DFT results

orthorhombic CrF5In (Immm, #71) was studied in HSE06, where its calculated energy gap equals 3.23 eV. Within HSE06, Er2CF2 (P-3m1) (remark: 4f levels left out) is found to have a calculated energy gap of 1.98 eV. rhombohedral Ce3Li3PuSe8 (R-3m, #166) was studied in r2SCAN+rVV10, where its calculated energy gap equals 0.00 eV. monoclinic AsCl6CuRb (C2, #5) was studied in HSE06, where its calculated energy gap equals 2.18 eV. orthorhombic PZr2 (Pnma, #62) was studied in r²SCAN, where its calculated energy gap equals 0.00 eV. triclinic B7Bi3O12 (P-1, #2) was studied in HSE06, where its calculated energy gap equals 1.00 eV. orthorhombic AlLiOS (Pmc21, #26) was studied in HSE06, where its calculated energy gap equals 5.14 eV. monoclinic AlCa6Cr3O24Si6 (C2/c, #15) was studied in r2SCAN+U, where its calculated energy gap equals 3.75 eV. Within r²SCAN, monoclinic MgPd2Sr2 (C2/m, #12) is found to have a calculated energy gap of 0.00 eV. Within HSE06, monoclinic Ba2CeNaSe4 (P2/m, #10) is found to have a calculated energy gap of 2.10 eV. Within HSE06, monoclinic Ni4Sb4TiZr2 (Pm, #6) is found to have a calculated energy gap of 0.00 eV. orthorhombic platinum diphosphide (Pnnm, #58) was studied in HSE06, where its calculated energy gap equals 0.51 eV. rhombohedral Hf2MgO6Rb2 (R-3, #148) was studied in HSE06, where its calculated energy gap equals 5.67 eV. Within HSE06, monoclinic C3HClS3 (P21/c, #14) is found to have a calculated energy gap of 3.02 eV. rhombohedral HILu (R-3m, #166) was studied in HSE06, where its calculated energy gap equals 0.00 eV. Within HSE06, Ba3Bi2WO9 (P-3c1) is found to have a calculated energy gap of 2.76 eV. Within HSE06, monoclinic AuRhSb4 (P21/c, #14) is found to have a calculated energy gap of 0.00 eV. Within r2SCAN+rVV10, triclinic C20H40Cl2CoN8O6 (P-1, #2) is found to have a calculated energy gap of 1.78 eV. Within HSE06, RbCeMnTe3 (Cmcm) is found to have a calculated energy gap of 2.35 eV. tetragonal As4Ni3PdSr2 (P-4m2, #115) was studied in HSE06, where its calculated energy gap equals 0.00 eV. Within HSE06, Sr5OSe4 (I4) is found to have a calculated energy gap of 3.30 eV. trigonal Br6KMgTm (P-31c, #163) was studied in HSE06 (remark: 4f levels left out), where its calculated energy gap equals 5.73 eV. Within HSE06, hexagonal BaNaSb (P-62m, #189) is found to have a calculated energy gap of 1.35 eV. Within r2SCAN+rVV10, RbKLi2Se2 (P4mm) is found to have a calculated energy gap of 3.03 eV. rhombohedral MgO8Pt3 (R-3m, #166) was studied in r2SCAN+rVV10, where its calculated energy gap equals 0.00 eV. monoclinic CeRb2ScSe4 (P2/m, #10) was studied in r2SCAN+rVV10, where its calculated energy gap equals 0.53 eV. Pd6AgAu (C2/m) was studied in HSE06, where its calculated energy gap equals 0.00 eV. Within r²SCAN, Y6Si2Se3S (C2/m) is found to have a calculated energy gap of 0.00 eV. monoclinic CuO6Se2Zn (P21/c, #14) was studied in HSE06, where its calculated energy gap equals 3.30 eV. Ba7MnFe6F34 (C2/m) was studied in HSE06, where its calculated energy gap equals 2.80 eV. monoclinic LaO15Sr4Ti5 (C2/m, #12) was studied in HSE06, where its calculated energy gap equals 0.00 eV. Within HSE06, triclinic C20H30MnN16O4S2 (P-1, #2) is found to have a calculated energy gap of 2.95 eV.